Q: What does r2SCAN + spin-orbit coupling give for NbMnAs (space group Pnma)?
A: The MAE density is 0.072 MJ/m³ and the magnetic anisotropy energy (MAE) is 0.020 meV per magnetic atom.

Q: What does r2SCAN + spin-orbit coupling give for Fe1 Pt3 Rh12 (space group P4/mmm)?
A: The MAE density is 0.82 MJ/m³ and the magnetic anisotropy energy (MAE) is 1.1 meV per magnetic atom.